Y2FeRu3As2P2 (C2) was studied in DFT-LDA (remark: doubtful: it includes the strain energy of another functional's geometry), where its enthalpy of mixing ΔH_mix from the I4mm end members YRu2AsP and YFe2AsP equals 17.86 meV atom⁻¹.